Calculated properties

Task: estimate the r2SCAN+rVV10 result for the reaction NH3(g) + CH3* → NH2* + CH4(g) (exchange with a surface group; the molecule's H atom bonds to the surface group's C atom, and the rest of the molecule stays on the surface) at a surface In atom on otherwise H-covered InN(0001) (H on three top atoms in four, a neighbouring In bears H, 1.30 nm² cell) (remark: not checked against measurements).
Answer: adsorption energy before reaction (negative if bound) -1.61 eV, energy change on going from the separated reactants to the separated products -0.88 eV, pre-desorption reaction energy, from separated reactants to adsorbed products -1.23 eV and desorption energy of the gaseous product 0.35 eV

Task: estimate the HSE06-D3(BJ)//r2SCAN+rVV10 result for the reaction O-AlMe2* + H2O → O-AlMe(OH)* + CH4 (co-reactant's ligand exchange; following O-H* + AlMe3 → O-AlMe2* + CH4; the grafted Al is bonded to one O and one OH of the surface) on hydroxylated α-Al2O3(0001) surface (15.3 bridging OH nm⁻²) (surface supercell of 1.37 nm²) (remark: not checked against measurements).
Answer: adsorption energy before reaction (negative if bound) -0.67 eV, energy change on going from the separated reactants to the separated products -1.51 eV, reaction energy ΔE, separated reactants → separated products, at the most favorable site found -1.72 eV, pre-desorption reaction energy, from separated reactants to adsorbed products -1.67 eV and desorption energy of the gaseous product 0.17 eV

Task: estimate the HSE06-D3(BJ)//r2SCAN+rVV10 with a CCSD(T) cluster correction result for the etch step (*Si)(*SiH)2SiH + HCl(g) → (*Si)(*SiH)2SiCl + H2(g) (HCl replacing H) on (110)-oriented silicon in which every top surface atom carries one H atom (in-plane cell area of 1.25 nm²) (remark: not checked against measurements).
Answer: reactant adsorption energy (negative if bound) -0.12 eV, ΣE(isolated products) − ΣE(isolated reactants) -0.78 eV and energy change on forming the adsorbed products from the separated reactants -0.06 eV

Q: What does rev-vdW-DF2//r2SCAN+rVV10 give for the reaction GeH4(g) → GeH3* + H* (dissociative adsorption; GeH3 goes to the Ge atom and H to the Si atom) at the two atoms of one dimer (bare Ge and bare Si) on clean Ge(001)-(2×1) (surface supercell of 2.56 nm²) (remark: not checked against measurements)?
A: The adsorption energy before reaction (negative if bound) is -0.34 eV and the reaction energy relative to the separated reactants is -1.63 eV.

Q: What does RPBE//r2SCAN+rVV10 give for the etch step (*CH2)2(*O)SiF + H(g) → (*CH2)(*O)SiF• + *CH3 (H• breaking the Si-C back bond, from the C side; CH2 in place of two of the site's O neighbours) on α-cristobalite SiO2(101) with 4.9 ≡Si-OH per nm² (one OH per surface Si bearing it) (cell area 1.63 nm²) (remark: not checked against measurements)?
A: The adsorption energy before reaction (negative if bound) is 0.08 eV.

Task: estimate the r2SCAN+rVV10 result for the reaction Ga(CH3)3(g) → Ga(CH3)2* + CH3* (dissociative adsorption; Ga(CH3)2 goes to the As atom and CH3 to the In atom) at two bonded surface atoms (bare In and bare As) on clean InAs(110) surface (surface supercell of 1.57 nm²) (remark: not checked against measurements).
Answer: adsorption energy before reaction (negative if bound) -1.06 eV and reaction energy relative to the separated reactants -1.14 eV

Task: estimate the HSE06-D3(BJ)//r2SCAN+rVV10 result for the reaction AlMe2(OiPr) → AlMe(OiPr)* + Me* (dissociative adsorption) on bare (0001) surface of β-Si3N4 (surface supercell of 1.50 nm²) (remark: not checked against measurements).
Answer: adsorption energy before reaction (negative if bound) -5.62 eV, reaction energy relative to the separated reactants -6.90 eV and reaction energy at the most stable site found, from separated reactants to product -7.00 eV

Q: What does rev-vdW-DF2//r2SCAN+rVV10 give for the etch step H(g) → H (on its neighbour Ge), with the surface's Ge-Ge parted (the first reaction of H• near the Ge-Ge back bond of (*Ge)2GeCl2; once the site has reacted with 1 Cl2) on germanium (100)-(2×1) with a single chlorine on each dimer atom (cell area 1.28 nm²) (remark: not checked against measurements; includes the strain of a crowded layer)?
A: The adsorption energy before reaction (negative if bound) is -0.07 eV and the reaction energy from the separated reactants to the product is -1.23 eV.

Q: What does RPBE//r2SCAN+rVV10 give for the reaction C3H8(g) → CH(CH3)2* + H* (dissociative adsorption; CH(CH3)2 goes to the Si atom and H to the C atom) at an atom of a step's edge and a top atom bonded to it (bare C and bare Si) on otherwise H-passivated 4H-SiC(0001) surface with bilayer-high steps (surface supercell of 2.62 nm²) (remark: not checked against measurements)?
A: The adsorption energy before reaction (negative if bound) is 0.16 eV and the reaction energy relative to the separated reactants is -1.75 eV.

Task: estimate the r2SCAN+rVV10 result for the etch step *Ga + *OH + HF(g) → *Ga-F + H2O(g) (HF turning OH into H2O) on GaN(10-10) with coadsorbed OH (one on each surface Ga) and H (one on each surface N) (in-plane cell area of 0.99 nm²) (remark: not checked against measurements).
Answer: reactant adsorption energy (negative if bound) -0.87 eV, ΣE(isolated products) − ΣE(isolated reactants) -0.25 eV, reaction energy ΔE at the most favourable site found (isolated reactants to isolated products) -0.25 eV, energy change on forming the adsorbed products from the separated reactants -0.87 eV and desorption energy of the gas-phase product 0.62 eV

Q: What does HSE06-D3(BJ)//r2SCAN+rVV10 give for the reaction O-H* + ZrCp(NMe2)3 → O-Zr(C5H5)(NMe2)2* + HNMe2 (first ligand exchange) on hydroxylated wurtzite ZnO(0001), with 5.6 bridging OH per nm² (1.08 nm² cell) (remark: not checked against measurements; the polar slab has an unscreened field)?
A: The adsorption energy before reaction (negative if bound) is -2.47 eV and the reaction energy ΔE, separated reactants → separated products, at the most favorable site found is -3.37 eV.

Q: What does RPBE//r2SCAN+rVV10 give for the ligand transfer F* + SiCl4 → Cl* + SiFCl3, which hands Cl to a top Zr atom (originally bonded to 5 F and 3 O) on fluorine-terminated m-ZrO2(-111) with a F surface density of 18.0 nm⁻² (cell area 1.33 nm²) (remark: not checked against measurements; the starting site has a lower form; the surface is metastable, as it has a lower form)?
A: The adsorption energy before reaction (negative if bound) is 0.32 eV, the energy change of reaction, separated reactants to products after desorption is 0.09 eV and the energy of the adsorbed product state with respect to the separated reactants is 1.63 eV.